Simulation summary

HSE06 predicts that Cr2CoGe in No. 123 (remark: doubtful: the cell is unstable against strain in DFT) has a C11 of 231.9 GPa, a C12 of 313.2 GPa, a C13 of 176.4 GPa, a C33 of 403.1 GPa and a C44 of 112.9 GPa.
r²SCAN predicts that GeHgS2 in P3m1 (remark: doubtful: the cell is unstable against strain in DFT) has a C11 of 99.89 GPa, a C12 of 43.21 GPa, a C13 of 3.99 GPa, a C33 of 20.52 GPa and a C44 of -6.68 GPa.
r²SCAN predicts that Y2Co5As2 in No. 123 (remark: doubtful) has a C11 of 155.2 GPa, a C12 of 41.27 GPa, a C13 of 96.71 GPa, a C33 of 113.0 GPa, a C44 of 49.08 GPa and an orbital magnetic moment of the most magnetic element of 0.042 μ_B.
PET-OMat-S (machine-learned potential) predicts that In4Ga3N2As5 in No. 160 has a C11 of 58.94 GPa, a C12 of 70.68 GPa, a C13 of 36.54 GPa, a C33 of 130.8 GPa and a C44 of 24.88 GPa.